DFT results

According to r²SCAN, tetragonal Mn₂Fe₅Al in I4/mmm has a maximum atomic magnetic moment μ_max of 3.53 μB, a volume magnetization μ0M of 1.45 T, an abs(P(EF)) of 45 % and a FM stabilisation energy against the most favourable competing order of -69 meV per magnetic atom.
According to r²SCAN, FePd15Cu4 in P4/mmm has a maximum atomic magnetic moment μ_max of 3.57 μB, a volume magnetization μ0M of 0.00 T, an abs(P(EF)) of 0.00 % and a FM stabilisation energy against the most favourable competing order of -6 meV per magnetic atom.
At the HSEsol level, monoclinic Ca₈Y₇Bi₈SnSe₃₂ in C2/m (remark: the magnetic order is undecided) shows a maximum atomic magnetic moment μ_max of 0.18 μB and a volume magnetization μ0M of 0.01 T.
According to r2SCAN+rVV10, rhombohedral Ce₂FeRu₃ in R3̄m has a maximum atomic magnetic moment μ_max of 2.78 μB, a volume magnetization μ0M of 0.00 T, an abs(P(EF)) of 0.00 % and a FM stabilisation energy against the most favourable competing order of -27 meV per magnetic atom.